DFT results

Cmce Ga(111) grown on F-43m BeSe(110) by r2SCAN+rVV10 (remark: this method failed a lab check: work of separation) -> W_sep 0.540 J/m^2
Pnma Ru4Si3(001) grown on P6_3mc AlN(10-10) by r2SCAN+rVV10 (remark: this method failed a lab check: work of separation) -> W_sep 2.57 J/m^2
Pmmn CuTe(001) grown on P2_1/c HfO2(111) by r2SCAN+rVV10 (remark: this method failed a lab check: work of separation) -> W_sep 0.441 J/m^2
P4/nmm BiOI(001) grown on P4/nmm Bi2OS2(001) by r2SCAN+rVV10 -> W_sep 0.320 J/m^2, smallest cross-interface atomic separation 3.70 Å, interface dipole potential -0.239 eV